{"compound": "Ir", "space_group": "Fm-3m", "system": "substitutional-interstitial Al-C pair (Al on the Ir site), 108-site supercell, 3.40 Å apart, sharing 3 host neighbours, C beside 6 Ir", "method": "RPBE on rescaled r2SCAN geometries", "remark": "not checked against measurements; the interaction reaches far, so further shells and periodic images may matter", "binding energy (positive for attraction) [eV]": 0.166}
{"compound": "one Sn atom on suspended graphene bearing a triple-vacancy defect", "method": "r2SCAN+rVV10", "remark": "this method missed its lab check", "adsorption energy at the most stable site, relative to the isolated atom (positive = bound) [eV]": 4.62, "saddle-point energy for permeation relative to the free atom [eV]": -3.86, "energy relative to bulk Sn at its deepest site [eV]": -1.23, "ETS for penetration vs. bulk Sn [eV]": -0.47, "energy relative to an adatom on the pristine sheet at its deepest site [eV]": -4.15, "energy of the penetration transition state referenced to the adatom on the pristine sheet [eV]": -3.40}
{"compound": "one Li atom on free-standing monolayer h-BN with a six-atom hole (one ring) whose 6 rim atoms each carry one H", "method": "rev-vdW-DF2 on r2SCAN+rVV10 geometries", "remark": "the same calculation in r2SCAN+rVV10 missed its lab check", "adsorption energy at the most stable site, relative to the isolated atom (positive = bound) [eV]": 0.30, "saddle-point energy for permeation relative to the free atom [eV]": 0.17, "energy relative to an adatom on the pristine sheet at its deepest site [eV]": -0.12, "energy of the penetration transition state referenced to the adatom on the pristine sheet [eV]": 0.35}
{"compound": "Al", "space_group": "Fm-3m", "system": "substitutional-interstitial Mn-H pair (Mn on the Al site), 108-site supercell, 4.36 Å apart, sharing 1 host neighbour, H beside 4 Al", "method": "PBEsol on rescaled r2SCAN geometries", "remark": "not checked against measurements; takes r2SCAN's k-mesh correction, which is too large for this functional", "binding energy (positive for attraction) [eV]": -0.003}
{"compound": "one Mo atom on a free-standing pristine PtS2 monolayer with the octahedral 1T structure", "method": "rev-vdW-DF2 on r2SCAN+rVV10 geometries", "remark": "the same calculation in r2SCAN+rVV10 missed its lab check", "adsorption energy at the most stable site, relative to the isolated atom (positive = bound) [eV]": 4.89, "saddle-point energy for permeation relative to the free atom [eV]": -2.79}
{"compound": "lone Mn atom on a substrate-free pristine 1H-WSe2 single layer", "method": "r2SCAN+rVV10", "remark": "this method missed its lab check", "adsorption energy at the most stable site, relative to the isolated atom (positive = bound) [eV]": 0.51, "saddle-point energy for permeation relative to the free atom [eV]": 0.51, "energy relative to bulk Mn at its deepest site [eV]": 2.94, "ETS for penetration vs. bulk Mn [eV]": 3.97}
{"compound": "one In atom on free-standing pristine monolayer 1H-WSe2", "method": "r2SCAN+rVV10", "remark": "this method missed its lab check", "adsorption energy at the most stable site, relative to the isolated atom (positive = bound) [eV]": 0.82, "saddle-point energy for permeation relative to the free atom [eV]": 4.55, "energy relative to bulk In at its deepest site [eV]": 1.82, "ETS for penetration vs. bulk In [eV]": 7.20}
{"compound": "1T-HfS2 monolayer, free-standing, with adjacent upper-face and lower-face S vacancies at minimum separation and one In atom", "method": "rev-vdW-DF2 on r2SCAN+rVV10 geometries", "remark": "the same calculation in r2SCAN+rVV10 missed its lab check", "adsorption energy at the most stable site, relative to the isolated atom (positive = bound) [eV]": 2.36, "saddle-point energy for permeation relative to the free atom [eV]": -0.61, "energy relative to an adatom on the pristine sheet at its deepest site [eV]": -0.08, "energy of the penetration transition state referenced to the adatom on the pristine sheet [eV]": 1.67}
{"compound": "one Li atom on free-standing monolayer 1H-MoS2 with a vacancy of one Mo and three of its S neighbours (cut from the upper face)", "method": "RPBE on r2SCAN+rVV10 geometries", "remark": "the same calculation in r2SCAN+rVV10 missed its lab check", "adsorption energy at the most stable site, relative to the isolated atom (positive = bound) [eV]": 2.46, "saddle-point energy for permeation relative to the free atom [eV]": -2.25, "energy relative to an adatom on the pristine sheet at its deepest site [eV]": -1.05, "energy of the penetration transition state referenced to the adatom on the pristine sheet [eV]": -0.84}
{"compound": "one rhodium atom on free-standing monolayer 1H-MoS2 with a vacancy of one molybdenum and all its six sulfur neighbours", "method": "rev-vdW-DF2 on r2SCAN+rVV10 geometries", "remark": "the same calculation in r2SCAN+rVV10 missed its lab check; includes a lasting relaxation of the sheet; the empty opening is metastable", "adsorption energy at the most stable site, relative to the isolated atom (positive = bound) [eV]": 7.72, "energy relative to an adatom on the pristine sheet at its deepest site [eV]": -4.43}
{"compound": "single Na atom on unsupported pristine trigonal-prismatic (1H) monolayer MoS2 at 2% equibiaxial tensile strain", "method": "rev-vdW-DF2 on r2SCAN+rVV10 geometries", "remark": "the same calculation in r2SCAN+rVV10 missed its lab check", "adsorption energy at the most stable site, relative to the isolated atom (positive = bound) [eV]": 1.50, "saddle-point energy for permeation relative to the free atom [eV]": 5.27}
{"compound": "single Nb atom on freestanding 1H-WSe2 monolayer with an Se divacancy formed by removing the top and bottom Se atoms of one column", "method": "rev-vdW-DF2 on r2SCAN+rVV10 geometries", "remark": "the same calculation in r2SCAN+rVV10 missed its lab check", "adsorption energy at the most stable site, relative to the isolated atom (positive = bound) [eV]": 5.44, "saddle-point energy for permeation relative to the free atom [eV]": -3.26, "energy relative to an adatom on the pristine sheet at its deepest site [eV]": -3.46, "energy of the penetration transition state referenced to the adatom on the pristine sheet [eV]": -1.28}